Simulation summary

DFT-HSE06 predicts that HfTiO4 (P-4m2) (on the lattice of HfSnO4) has a theoretical Eg (direct) of 3.768 eV. HSE06@PBE gives Sr2HfSnO6 (C2/m) (at 4.5 GPa) a theoretical Eg (direct) of 5.956 eV. HSEsol gives Sn₇Ge₃Si₂ (P3m1) a theoretical Eg (direct) of 0.151 eV. DFT-HSE06 predicts that ThTi₂O₆ (C2/c) (under uniaxial strain of -1% in the [010] direction) has a theoretical Eg (direct) of 5.052 eV.